Computed values

Q: What does r²SCAN+U give for Mn6OF11 [Cm]?
A: The mh* at 10° from [101] is 3.5 m₀, the hole effective mass along [010] is 6.7 m₀ and the mh* at 3° from [101̄] is 8.1 m₀.

Q: What does DFT (r2SCAN) give for La4Hf3O12 [P-1]?
A: The mh* at 9° from [11̄0] is 1.8 m₀ and the mh* at 8° from [110] is 29 m₀.

Task: estimate the r²SCAN+rVV10 result for Mg(HF)2(AsF6)2 [P-1].
Answer: mh* at 20° from [11̄1̄] 38 m₀

Q: What does r²SCAN+rVV10 give for C₂₈H₂₆Si₂ [P1̄]?
A: The effective mass of holes at 16° to the a-axis is 3.7 m₀ and the hole effective mass at 20° from the normal to the ac plane is 9.8 m₀.